{"compound": "defect complex of an oxygen vacancy and an added nitrogen atom near the a-ZrO2/a-Al2O3 heterointerface", "system": "d_int = 0.1 Å (in a-Al2O3, from interface #1)", "method": "r2SCAN meta-GGA", "remark": "one site in one model; the glass itself may hold the carrier; a nearby site is lower; a lower state of another sort isn't counted; includes a wider rearrangement of the stack; an unsure charge correction; the same calculation in HSE06 missed its lab check", "+4/+2 trap level above the valence band edge of amorphous ZrO2 [eV]": 0.22}
{"compound": "near-interfacial O_i defect in an a-ZrO2/a-SiO2 stack", "system": "d = 0.8 Å from interface 1 into a-ZrO2, bonding: 2 O (q = +2), 3 Zr (q = -2)", "method": "HISS", "remark": "one site in one model; a metastable level in HSE06; the defect moves or rebonds away from this site; its depth differs with its charge; the same calculation in HSE06 missed its lab check", "+1/0 trap level above the valence band edge of amorphous ZrO2 [eV]": 1.58}